DFT results

formula	symmetry	method	result
Ba4Au2O7	P2_1/c	perturbation theory (r2SCAN+U)	ε∞ used in AMSET 5.2
CdZn4Se5	I-4m2	HSE06 hybrid DFT	magnetization M 0.00 Bohr magnetons per atom
BaGa2As2	P2/m	r2SCANh	magnetization M 0.00 Bohr magnetons per atom
NbPd6Tl	P4/mmm	r2SCAN meta-GGA	density 12.20 g/cc; signed distance to the hull of all other phases (positive above) -13 meV atom⁻¹; atomisation energy per atom 4.51 eV/atom; density of states at the Fermi level 0.15 per eV per atom